When a selenium atom occupying a chlorine lattice site in PtFr2Cl6 (space group Fm-3m, #225) (1 out of 24) is calculated with r²SCAN, the a is 10.50 angstrom, the average distance from the dopant site to its nearest neighbor is 2.414 angstrom and the ΔV/V (per-atom volumes) is 0.402 %.

We ran HSE06 on Cd3Zn3S2Se4 (space group P3m1) and found that its a is 4.113 angstrom and its c lattice constant is 20.38 angstrom.

We ran HSE06 on Pd substituting for Ni in Rb2Co2NiS4 (space group Fmmm) (1 in 4) and found that its a is 5.878 angstrom, its lattice parameter b is 10.04 angstrom, its c lattice constant is 14.16 angstrom, its avg. dopant–NN distance (4 neighbors) is 2.330 angstrom and its ΔV/V (per-atom volumes) is 1.047 %.

We ran r²SCAN on Sc7BCl12 (space group R-3, #148) and found that its a is 13.06 angstrom and its c lattice constant is 8.901 angstrom. When it is measured, a = 13.014, c = 8.899 Å (single crystal, X-ray diffraction).

We ran r²SCAN on a lead atom occupying a scandium lattice site in thortveitite-type Sc2Si2O7 (16.7% Pb-doped) and found that its a is 6.617 angstrom, its lattice parameter b is 8.596 angstrom, its c lattice constant is 4.694 angstrom, its avg. dopant–NN distance (6 neighbors) is 2.376 angstrom and its ΔV/V (per-atom volumes) is 2.465 %.

We ran PBEsol on a (001) film of BaIr4In6 (about 10 Å thick (on the ordered crystal's own axes)) and found that its a is 6.990 angstrom, its average nearest-neighbor distance is 2.673 angstrom and its thickness between the outermost atoms is 8.859 angstrom.

We ran r²SCAN on a cadmium atom occupying a niobium lattice site in cubic double perovskite NbAlSr2O6 (1 out of 4) and found that its a is 7.834 angstrom, its avg. dopant–NN distance (6 neighbors) is 2.123 angstrom and its ΔV/V (per-atom volumes) is 1.811 %.

When Al2Y6O (space group Fm-3m, #225) is calculated with r²SCAN, the a is 9.565 angstrom, the mass density is 4.580 g cm⁻³, the average nearest-neighbor distance is 2.589 angstrom and the shortest nearest-neighbor distance is 2.362 angstrom.

We ran r²SCAN on a manganese atom occupying a vanadium lattice site (site 6 of 6) in V2MgO4 (space group P3m1, #156) (1 out of 12) and found that its a is 5.931 angstrom, its c lattice constant is 14.61 angstrom, its avg. dopant–NN distance (4 neighbors) is 2.002 angstrom and its ΔV/V (per-atom volumes) is 0.329 %.

When an iron atom occupying a manganese lattice site in SnCoMnTi (space group F-43m, #216) (1 out of 8) is calculated with r²SCAN, the a is 6.214 angstrom and the ΔV/V (per-atom volumes) is 9.795 %.

We ran r²SCAN on a nickel atom occupying a gold lattice site (8-fold site) in SnZn4Au3Ca2 (space group C222, #21) (1 out of 9) and found that its a is 5.949 angstrom, its lattice parameter b is 5.961 angstrom, its c lattice constant is 11.33 angstrom, its avg. dopant–NN distance (8 neighbors) is 2.695 angstrom and its ΔV/V (per-atom volumes) is -1.895 %.

We ran PBEsol on a (10-10)-oriented film of InRuLa3 (around 13 Å in thickness, indices relative to the ordered structure's axes) and found that its a is 5.878 angstrom, its lattice parameter b is 7.493 angstrom, its average nearest-neighbor distance is 2.897 angstrom and its thickness between the outermost atoms is 11.12 angstrom.

We ran r²SCAN on Al5Co4V (space group P4/mmm, #123) and found that its a is 2.802 angstrom and its c lattice constant is 15.06 angstrom.

When a molybdenum atom occupying a niobium lattice site (site 2 of 2) in IrNb (space group Pmma, #51) (1 out of 12) is calculated with r²SCAN, the a is 13.71 angstrom, the lattice parameter b is 2.849 angstrom, the c lattice constant is 4.845 angstrom, the avg. dopant–NN distance (12 neighbors) is 2.800 angstrom and the ΔV/V (per-atom volumes) is -0.610 %.

When a cobalt atom occupying a nickel lattice site in NiZrB4 (space group Cmmm, #65) (1 out of 4) is calculated with r²SCAN, the a is 7.131 angstrom, the lattice parameter b is 9.105 angstrom, the c lattice constant is 3.260 angstrom, the avg. dopant–NN distance (10 neighbors) is 2.192 angstrom and the ΔV/V (per-atom volumes) is -0.495 %.

We ran r²SCAN on TiLaPO (space group P4/nmm, #129) and found that its a is 4.100 angstrom and its c lattice constant is 8.985 angstrom.

We ran r²SCAN on Sn3Si8C3 (space group Cm, #8) and found that its a is 6.008 angstrom, its lattice parameter b is 3.469 angstrom and its c lattice constant is 25.16 angstrom.

When an antimony atom occupying a sulfur lattice site (5-fold site) in AgLaBaS3 (space group Cmcm, #63) (1 out of 18) is calculated with r²SCAN, the a is 4.283 angstrom, the lattice parameter b is 13.84 angstrom, the c lattice constant is 10.85 angstrom, the average distance from the dopant site to its nearest neighbor is 2.731 angstrom and the ΔV/V (per-atom volumes) is 1.329 %.

We ran PBEsol on an erbium atom occupying a lead lattice site in rock-salt PbTe (space group Fm-3m, #225) (1 out of 16) and found that its a is 6.437 angstrom, its avg. dopant–NN distance (6 neighbors) is 3.156 angstrom and its ΔV/V (per-atom volumes) is -0.358 %.

When Bi4V2O11 (space group P-1) is calculated with HSE06, the a is 5.747 angstrom, the lattice parameter b is 5.752 angstrom and the c lattice constant is 8.268 angstrom.

When GaRuZrSc (space group P4mm, #99) is calculated with r²SCAN, the a is 3.275 angstrom, the c lattice constant is 6.628 angstrom, the mass density is 7.169 g cm⁻³, the average nearest-neighbor distance is 2.818 angstrom and the shortest nearest-neighbor distance is 2.797 angstrom.

When Sc3N2 (space group P-3m1) is calculated with r²SCAN, the a is 3.211 angstrom and the c lattice constant is 7.921 angstrom.

When Ga substituting for In in Hf2TiInC (space group P2/m) (1 in 6) is calculated with r²SCAN, the a is 4.219 angstrom, the lattice parameter b is 4.459 angstrom, the c lattice constant is 4.530 angstrom, the avg. dopant–NN distance (12 neighbors) is 3.086 angstrom and the ΔV/V (per-atom volumes) is -1.017 %.

We ran HSE06 on a gallium atom occupying a germanium lattice site in KGeCl3 (space group P2_1/m, #11) (1 out of 6) and found that its a is 5.696 angstrom, its lattice parameter b is 7.074 angstrom, its c lattice constant is 8.140 angstrom, its avg. dopant–NN distance (3 neighbors) is 2.268 angstrom and its ΔV/V (per-atom volumes) is 0.332 %.